Simulation summary

When rhombohedral ScLu2RbO5 [R3m] is calculated with G₀W₀@r2SCAN, the calculated excess of the least direct gap over the band gap by G0W0, before the exciton is 0.11 eV.